First-principles data

We ran DFT-r2SCAN on an In atom (bonded to 6 O; 3.65 Å from the defect) at an O vacancy (charge 0; the missing O was bonded to 2 In and 1 Ga; nearest metals Ga at 1.7 Å, In at 1.9 Å, In at 2.7 Å, In at 3.5 Å and In at 3.6 Å) in am-InGaZnO4 (remark: such values missed their lab check, which had only other elements; a learned potential made the glass) and found that its QCC C_Q for In-115 is 140 MHz and its quadrupolar asymmetry parameter η_Q is 0.18.